r2SCAN+SOC run on Ag6SiO4(SO4) [I41/amd], holes (remark: The undoped crystal's own electrons and holes change the coefficient by 10 μV/K or more up to 10¹⁹ per cm³ at 300 K, up to 10²⁰ at 600 K and up to 10²⁰ at 900 K, and the second set's often at heavier doping and lower temperature too. Those values, of which some even have their sign reversed, hang on the gap, and on giving electrons and holes the same relaxation time. r2SCAN usually makes a gap too narrow. HSE06 gives these bands a gap of 0.90 eV) finished: Seebeck coefficient at 900 K and a carrier concentration of 1e+18 cm⁻³ = -91 μV/K, Seebeck coefficient at 900 K and a carrier concentration of 1e+19 cm⁻³ = -82 μV/K, Seebeck coefficient at 900 K and a carrier concentration of 1e+20 cm⁻³ = 16 μV/K, Seebeck coefficient at 900 K and a carrier concentration of 1e+21 cm⁻³ = 82 μV/K
HSE06+SOC run on Sr2CdAs2 [Cmc2_1, no. 36], hole carriers finished: maximum PF/τ at 300 K with a Seebeck coefficient of at least 100 μV/K in magnitude = 4.3 ×10¹⁰ W/(m K² s)
r2SCAN run on Na2B2Se7 [C2/c, no. 15] finished: vibrational frequency with the highest IR intensity = 553 cm⁻¹, IIR of the strongest band = 368 km/mol, total infrared intensity = 1397 km/mol, highest infrared-active longitudinal optical mode frequency = 679 cm⁻¹
r2SCAN+U run on Ba3Mn2V4O14F2 [C2/m], at 600 K finished: a-axis κph within one 100 nm crystallite = 0.87 W/m·K, b-axis lattice thermal conductivity of a single 100 nm grain = 1.4 W/m·K, lattice thermal conductivity κL of an individual 100 nm crystallite along the c axis = 0.93 W/m·K
r2SCAN+U run on Y2MnO4(AsO4) [I-4m2, no. 119] finished: cV(298 K) = 0.509 J/(g K)
r2SCAN+SOC run on NdRuAsO [P4/nmm, no. 129] (remark: The undoped crystal's own electrons and holes change the coefficient by 10 μV/K or more up to 10²¹ per cm³ at 300 K, up to 10²¹ at 600 K and up to 10²¹ at 900 K, and the second set's often at heavier doping and lower temperature too. Those values hang on the overlap, and on giving electrons and holes the same relaxation time. r2SCAN can close a real gap. In the DFT code and without spin-orbit coupling, HSE06 gives these bands no gap) finished: intrinsic thermopower at 300 K with a scattering rate proportional to the density of states = -7 μV/K, intrinsic thermopower at 600 K with a scattering rate proportional to the density of states = -20 μV/K, intrinsic thermopower at 900 K with a scattering rate proportional to the density of states = -29 μV/K
r2SCAN+SOC run on HgCd3Te4 [P-4m2], electrons (remark: The undoped crystal's own electrons and holes change the coefficient by 10 μV/K or more up to 10¹⁸ per cm³ at 900 K, and the second set's often at heavier doping and lower temperature too. Those values hang on the gap, and on giving electrons and holes the same relaxation time. r2SCAN usually makes a gap too narrow. HSE06 gives these bands a gap of 0.84 eV) finished: Seebeck coefficient at 900 K and a carrier concentration of 1e+18 cm⁻³ = -246 μV/K, Seebeck coefficient at 900 K and a carrier concentration of 1e+19 cm⁻³ = -138 μV/K
r2SCAN+rVV10 run on BaYCuSe3 [Cmcm, no. 63], at 600 K finished: lattice thermal conductivity κL = 1.1 W/m·K, isotopically pure lattice thermal conductivity = 1.2 W/m·K, phonon thermal conductivity for a grain size of 100 nm = 0.98 W/m·K, lattice thermal diffusivity (D_lat) = 0.71 mm²/s, volumetric heat capacity at constant volume = 1.61 MJ/(m³ K), anharmonic linewidth/frequency (heat-capacity-weighted, %) = 5.5